Computed values

At the optB88-vdW on rev-vdW-DF2 geometries level, an ordered monolayer of the phosphonic acid C10H6F17O3P (R-PO(OH)2 → RPO3H* + ½ H2, R = 1H,1H,2H,2H-perfluorodecyl) on bare Cu(110) substrate (molecular coverage 3.19 nm⁻², 2 per periodic cell) (remark: not checked against measurements; noisy by about 0.05 eV) shows a work function of the uncoated surface of 4.78 eV.
According to BEEF-vdW on rev-vdW-DF2 geometries, an ordered monolayer of the amine C6H7N (R-NH2 → RNH2*, R = phenyl) on bare Ir(111) substrate (molecular coverage 3.93 nm⁻², 2 per periodic cell) (remark: not checked against measurements) has a work function of the uncoated surface of 5.71 eV.
At the BEEF-vdW on rev-vdW-DF2 geometries level, an ordered monolayer of the amine C10H6F17N (R-NH2 → RNH2*, R = 1H,1H,2H,2H-perfluorodecyl) on bare (0001) surface of θ-TaN ending in an Ta layer (molecular coverage 3.84 nm⁻², 2 per periodic cell) (remark: not checked against measurements) shows a work function of the uncoated surface of 5.25 eV.
At the optB88-vdW on rev-vdW-DF2 geometries level, an ordered monolayer of the carboxylic acid C9H18O2 (R-COOH → RCOO* + ½ H2, R = octyl) on bare Al(111) substrate (molecular coverage 4.84 nm⁻², 1 per periodic cell) (remark: not checked against measurements; noisy by about 0.05 eV) shows a work function of the uncoated surface of 4.26 eV.
According to optB88-vdW on rev-vdW-DF2 geometries, an ordered monolayer of the carboxylic acid C13H23F3O2 (R-COOH → RCOO* + ½ H2, R = 12,12,12-trifluorododecyl) on bare RuAl(110) (3.99 molecules per nm², 1 per cell) (remark: not checked against measurements; r2SCAN+rVV10's magnetism here may be an artefact; noisy by about 0.05 eV) has a work function of the uncoated surface of 4.92 eV.
At the BEEF-vdW on rev-vdW-DF2 geometries level, an ordered monolayer of the carboxylic acid C12H25NO2 (R-COOH → RCOO* + ½ H2, R = 11-aminoundecyl) on bare Ta(110) substrate (molecular coverage 5.21 nm⁻², 2 per periodic cell) (remark: not checked against measurements) shows a work function of the uncoated surface of 5.01 eV.
According to r²SCAN+rVV10 on rev-vdW-DF2 geometries, an ordered monolayer of the thiol C18H38S (R-SH → RS* + H*, R = octadecyl, H* on a surface anion) on bare (110) surface of RuO2 (molecular coverage 2.55 nm⁻², 1 per periodic cell) (remark: not checked against measurements; r2SCAN+rVV10's magnetism here may be an artefact) has a work function of the uncoated surface of 5.60 eV.
At the optB88-vdW on rev-vdW-DF2 geometries level, an ordered monolayer of the carboxylic acid C11H5F17O2 (R-COOH → RCOO* + ½ H2, R = 1H,1H,2H,2H-perfluorodecyl) on bare Au(111) substrate (molecular coverage 3.43 nm⁻², 1 per periodic cell) (remark: not checked against measurements; noisy by about 0.05 eV; without the herringbone reconstruction) shows a work function of the uncoated surface of 5.49 eV.